DFT results

Within r²SCAN, Zr4ZnCdS [P-1] is found to have a formation enthalpy of -0.63 eV atom⁻¹. BiLaBa$_2$O$_6$ [C2/m] was studied in r²SCAN, where its VRH shear modulus G equals 43.33 GPa, its VRH-averaged elastic modulus E equals 115.4 GPa, its ν$_{VRH}$ equals 0.332, its speed of sound (longitudinal, polycrystalline) equals 4.965 km/s and its polycrystalline shear wave velocity equals 2.489 km/s.